Simulation summary

We ran DFT-r2SCAN on monoclinic NaLi2Cu3N2 [C2] and found that its formation energy is -0.2 eV/atom.
When rhombohedral CsTaB6O12 [R-3] is calculated with r2SCAN+rVV10, the formation energy is -2.7 eV/atom.